Simulation summary

r²SCAN+rVV10 predicts that a (203̄) slab of tantalum(V) oxybromide (C2/m) has a surface energy of 0.14 J/m2.

r²SCAN gives the (10-11) surface of CeB2 (P6/mmm) a surface energy of 1.67 J/m2.